Calculated properties

| Compound | Space group | Theory | Remark | ΔH_mix relative to CaPdAlGe (R3m) and CaAuAlGe (R3m) [meV atom⁻¹] |
|---|---|---|---|---|
| Ca4PdAu3Al4Ge4 | R3m | DFT (PBEsol) | doubtful | -9.463 |